SrCaSn2O6 [Pmn2_1], Cl_{O} center (site 4 of 4), 1 in 24 / r²SCAN / substitutional energy 4.2 eV
YNi2Sb2 [P4/nmm] / r²SCAN / average volume per atom 19 Å^3/atom